Task: estimate the PBE0-D3(BJ)//ωB97X-D3(BJ) result for the reaction Mo(C3H5)(C5H5)(CO)2 + AlH(CH3)2 → MoH(C5H5)(CO)2 + Al(CH2CHCH2)(CH3)2 in the gas phase (remark: not checked against measurements).
Answer: H(products) − H(reactants) at 298 K 131.7 kJ mol⁻¹

Q: What does PW6B95-D3(BJ)//ωB97X-D3(BJ) give for the gas-phase proton-transfer reaction Zr(NH2)2Cl2 + NH3 → Zr(NH2)3Cl + HCl (remark: the same calculation in ωB97M-V missed its lab check on transition metals' reaction enthalpies)?
A: The H(products) − H(reactants) at 298 K is 97.7 kJ mol⁻¹.

Q: What does PBE0-D3(BJ)//ωB97X-D3(BJ) give for the gas-phase protolysis Mo(CH2CHCH2)4 + HCl → Mo(CH2CHCH2)3Cl + CH3CHCH2 (remark: the same calculation in ωB97M-V missed its lab check on transition metals' reaction enthalpies)?
A: The H(products) − H(reactants) at 298 K is -64.2 kJ mol⁻¹.

Q: What does PW6B95-D3(BJ)//ωB97X-D3(BJ) give for the gas-phase protolysis WBr5 + CH3CH(CH3)OH → W(CH3CH(CH3)O)Br4 + HBr (remark: the same calculation in ωB97M-V missed its lab check on transition metals' reaction enthalpies; strong spin-orbit coupling is left out)?
A: The H(products) − H(reactants) at 298 K is -48.6 kJ mol⁻¹.

Q: What does PW6B95-D3(BJ)//ωB97X-D3(BJ) give for the gas-phase ligand exchange Ir(acac)(cod) + Al(CH3)2Cl → Ir(cod)Cl + Al(acac)(CH3)2 (acac: acetylacetonate, cod: 1,5-cyclooctadiene) (remark: not checked against measurements)?
A: The H(products) − H(reactants) at 298 K is -33.3 kJ mol⁻¹.

Q: What does CCSD(T)//ωB97X-D3(BJ) give for the exchange reaction Ti(C2H5)Cl3(g) + Zn(C2H5)2(g) → Ti(C2H5)2Cl2(g) + Zn(C2H5)Cl(g) (remark: not checked against measurements)?
A: The H(products) − H(reactants) at 298 K is 14.0 kJ mol⁻¹.

Task: estimate the r2SCAN-D4//ωB97X-D3(BJ) result for the gas-phase proton-transfer reaction In(OH)2Cl + H2O → In(OH)3 + HCl.
Answer: H(products) − H(reactants) at 298 K 84.2 kJ mol⁻¹

Q: What does PBE0-D3(BJ)//ωB97X-D3(BJ) give for the gas-phase ligand exchange Co(tmeda)Cl2 + AlI3 → Co(tmeda)ClI + AlClI2 (tmeda: tetramethylethylenediamine) (remark: not checked against measurements)?
A: The H(products) − H(reactants) at 298 K is -23.7 kJ mol⁻¹.

Task: estimate the r2SCAN-D4//ωB97X-D3(BJ) result for the gas-phase proton-transfer reaction Pt(OH)Cl(CO)2 + H2O → Pt(OH)2(CO)2 + HCl (remark: the same calculation in ωB97M-V missed its lab check on transition metals' reaction enthalpies).
Answer: H(products) − H(reactants) at 298 K 76.3 kJ mol⁻¹

Task: estimate the CCSD(T)//ωB97X-D3(BJ) result for the gas-phase insertion GeH4 + SiHCl → GeH3SiH2Cl.
Answer: H(products) − H(reactants) at 298 K -197.1 kJ mol⁻¹

Q: What does PBE0-D3(BJ)//ωB97X-D3(BJ) give for the gas-phase abstraction Al(CH3)3 + NH2 → Al(CH2)(CH3)2 + NH3?
A: The H(products) − H(reactants) at 298 K is -35.7 kJ mol⁻¹.

Q: What does PW6B95-D3(BJ)//ωB97X-D3(BJ) give for the gas-phase ligand exchange Cu(dmap)2 + AlCl3 → Cu(dmap)Cl + Al(dmap)Cl2 (dmap: 1-dimethylamino-2-propoxide) (remark: not checked against measurements)?
A: The H(products) − H(reactants) at 298 K is -128.0 kJ mol⁻¹.

Q: What does PW6B95-D3(BJ)//ωB97X-D3(BJ) give for the gas-phase proton-transfer reaction WOCl4 + HBr → WOBrCl3 + HCl (remark: the same calculation in ωB97M-V missed its lab check on transition metals' reaction enthalpies)?
A: The H(products) − H(reactants) at 298 K is -1.0 kJ mol⁻¹.

Q: What does r2SCAN-D4//ωB97X-D3(BJ) give for the gas-phase Ir(hfac)(CO) + SiH2Cl2 oxidative addition yielding Ir(SiH2Cl)(hfac)Cl(CO) (hfac: hexafluoroacetylacetonate) (remark: the same calculation in ωB97M-V missed its lab check on transition metals' reaction enthalpies)?
A: The H(products) − H(reactants) at 298 K is -191.5 kJ mol⁻¹.

Task: estimate the PBE0-D3(BJ)//ωB97X-D3(BJ) result for the gas-phase ligand exchange via proton transfer RuCl4 + (CH3)3CNH2 → Ru((CH3)3CNH)Cl3 + HCl (remark: the same calculation in ωB97M-V missed its lab check on transition metals' reaction enthalpies; a ground state's spin is unsure).
Answer: H(products) − H(reactants) at 298 K -45.2 kJ mol⁻¹

Q: What does ωB97M-V//ωB97X-D3(BJ) give for the gas-phase abstraction Sc(acac)3 + CH3 → Sc(CH3C(O)CHC(CH2)O)(acac)2 + CH4 (acac: acetylacetonate) (remark: this method missed its lab check on transition metals' reaction enthalpies)?
A: The H(products) − H(reactants) at 298 K is -44.1 kJ mol⁻¹, the molar Gibbs energy change on reaction at 100 °C and a pressure of 1 bar is -45.6 kJ mol⁻¹, the molar Gibbs energy change on reaction at 200 °C and a pressure of 1 bar is -46.0 kJ mol⁻¹, the molar Gibbs energy change on reaction at 300 °C and a pressure of 1 bar is -46.4 kJ mol⁻¹ and the molar Gibbs energy change on reaction at 400 °C and a pressure of 1 bar is -46.8 kJ mol⁻¹.

Q: What does PBE0-D3(BJ)//ωB97X-D3(BJ) give for the insertion channel of the gas-phase SiF2 + NiCl2 reaction leading to Ni(SiClF2)Cl (remark: the same calculation in ωB97M-V missed its lab check on transition metals' reaction enthalpies; the bond is only partly broken in the product)?
A: The H(products) − H(reactants) at 298 K is -124.2 kJ mol⁻¹.

Task: estimate the PW6B95-D3(BJ)//ωB97X-D3(BJ) result for the exchange reaction ReF6(g) + Al(CH3)2Cl(g) → ReClF5(g) + Al(CH3)2F(g) (remark: not checked against measurements; strong spin-orbit coupling is left out).
Answer: H(products) − H(reactants) at 298 K -19.7 kJ mol⁻¹

Task: estimate the ωB97M-V//ωB97X-D3(BJ) result for the gas-phase oxidative addition Ru(acac)2(CO) + SiH2Cl2 → RuH(SiHCl2)(acac)2(CO) (acac: acetylacetonate) (remark: this method missed its lab check on transition metals' reaction enthalpies; the bond is only partly broken in the product).
Answer: H(products) − H(reactants) at 298 K -88.9 kJ mol⁻¹, molar Gibbs energy change on reaction at 100 °C and a pressure of 1 bar -22.5 kJ mol⁻¹, molar Gibbs energy change on reaction at 200 °C and a pressure of 1 bar -3.7 kJ mol⁻¹, molar Gibbs energy change on reaction at 300 °C and a pressure of 1 bar 15.0 kJ mol⁻¹ and molar Gibbs energy change on reaction at 400 °C and a pressure of 1 bar 33.8 kJ mol⁻¹

Task: estimate the ωB97M-V//ωB97X-D3(BJ) result for the gas-phase reaction Ru(cyclo[CHCHCHCHN])(EtCp) + Si(CH3)(OSiH3)3 → Ru(cyclo[CHCHCHCHN])(CH3) + Si(OSiH3)3(cyclo[C(CH2CH3)CHCHCHCH]) (second reactant: a molecular model of a methyl; surface modeled: a low-k organosilicate) (remark: not checked against measurements).
Answer: H(products) − H(reactants) at 298 K 366.5 kJ mol⁻¹, molar Gibbs energy change on reaction at 100 °C and a pressure of 1 bar 358.7 kJ mol⁻¹, molar Gibbs energy change on reaction at 200 °C and a pressure of 1 bar 356.8 kJ mol⁻¹, molar Gibbs energy change on reaction at 300 °C and a pressure of 1 bar 354.9 kJ mol⁻¹ and molar Gibbs energy change on reaction at 400 °C and a pressure of 1 bar 353.0 kJ mol⁻¹

Q: What does optB88-vdW//PBE0-D3(BJ) give for the gas-phase reaction CH3C(CH3)NCHCH2 → CH3C(CH2)NCHCH2 + H (remark: not checked against measurements)?
A: The 298 K enthalpy of reaction is 342.1 kJ mol⁻¹.

Q: What does PW6B95-D3(BJ)//ωB97X-D3(BJ) give for the gas-phase protonolysis Al(CH3CH(CH3)O)(CH3)(OH) + H2O → Al(CH3CH(CH3)O)(OH)2 + CH4?
A: The H(products) − H(reactants) at 298 K is -132.4 kJ mol⁻¹.

Q: What does PW6B95-D3(BJ)//ωB97X-D3(BJ) give for the gas-phase protolysis SiCl(CH3)3 + CH3C(O)OH → Si(CH3)3(OC(CH3)(O)) + HCl?
A: The H(products) − H(reactants) at 298 K is 7.7 kJ mol⁻¹.

Task: estimate the PBE0-D3(BJ)//ωB97X-D3(BJ) result for the gas-phase protolysis MoOCl3 + H2O2 → MoO(OOH)Cl2 + HCl (remark: the same calculation in ωB97M-V missed its lab check on transition metals' reaction enthalpies).
Answer: H(products) − H(reactants) at 298 K -10.2 kJ mol⁻¹

Task: estimate the PW6B95-D3(BJ)//ωB97X-D3(BJ) result for the formation of Hf(N(CH3)2)3(SiCl3) and HN(CH3)2 from Hf(N(CH3)2)4 and SiHCl3 in the gas phase (remark: not checked against measurements).
Answer: H(products) − H(reactants) at 298 K 34.6 kJ mol⁻¹

Q: What does PW6B95-D3(BJ)//ωB97X-D3(BJ) give for the gas-phase oxidative addition Ir(hfac)(CO)2 + SiH2Cl2 → Ir(SiH2Cl)(hfac)Cl(CO)2 (hfac: hexafluoroacetylacetonate) (remark: the same calculation in ωB97M-V missed its lab check on transition metals' reaction enthalpies)?
A: The H(products) − H(reactants) at 298 K is 6.8 kJ mol⁻¹.

Q: What does r2SCAN-D4//ωB97X-D3(BJ) give for the gas-phase oxidative addition Co(CH2CHCH2)(CO)2 + CH4 → CoH(CH2CHCH2)(CH3)(CO)2 (remark: the same calculation in ωB97M-V missed its lab check on transition metals' reaction enthalpies; a species has a lower, rearranged form; the path may end in a higher isomer of the product)?
A: The H(products) − H(reactants) at 298 K is 97.5 kJ mol⁻¹.

Q: What does CCSD(T)//ωB97X-D3(BJ) give for the gas-phase proton-transfer reaction Sn(CH3O)2Cl2 + CH3OH → Sn(CH3O)3Cl + HCl?
A: The H(products) − H(reactants) at 298 K is 52.0 kJ mol⁻¹.

Task: estimate the CCSD(T)//ωB97X-D3(BJ) result for the homogeneous gas reaction WCl5 + GeH3 → WCl4 + GeH3Cl (abstraction route) (remark: the same calculation in ωB97M-V missed its lab check on transition metals' reaction enthalpies; strong spin-orbit coupling is left out).
Answer: H(products) − H(reactants) at 298 K -148.2 kJ mol⁻¹

Q: What does CCSD(T)//ωB97X-D3(BJ) give for the gas-phase oxidative addition IrCp + HI → IrHCpI (remark: the same calculation in ωB97M-V missed its lab check on transition metals' reaction enthalpies; strong spin-orbit coupling is left out)?
A: The H(products) − H(reactants) at 298 K is -399.7 kJ mol⁻¹.

Task: estimate the ωB97M-V//ωB97X-D3(BJ) result for the gas-phase ligand exchange Ir(acac)3 + AlH3 → IrH(acac)2 + AlH2(acac) (acac: acetylacetonate) (remark: not checked against measurements).
Answer: H(products) − H(reactants) at 298 K -179.3 kJ mol⁻¹, molar Gibbs energy change on reaction at 100 °C and a pressure of 1 bar -197.4 kJ mol⁻¹, molar Gibbs energy change on reaction at 200 °C and a pressure of 1 bar -203.2 kJ mol⁻¹, molar Gibbs energy change on reaction at 300 °C and a pressure of 1 bar -209.1 kJ mol⁻¹ and molar Gibbs energy change on reaction at 400 °C and a pressure of 1 bar -215.1 kJ mol⁻¹

Task: estimate the r2SCAN-D4//ωB97X-D3(BJ) result for the gas-phase proton-transfer reaction W(CH3O)3Cl2 + CH3OH → W(CH3O)4Cl + HCl (remark: the same calculation in ωB97M-V missed its lab check on transition metals' reaction enthalpies; strong spin-orbit coupling is left out).
Answer: H(products) − H(reactants) at 298 K 16.0 kJ mol⁻¹